Simulation summary

According to r2SCAN meta-GGA, Ti4CN3 in Pmmm has a formation energy of -1.75 eV per atom.
According to PET-MAD-S 1.6 (machine-learned potential), cubic sodium bismuthide in Fm-3m, No. 225 has a volume of 27.4 Å³ per atom.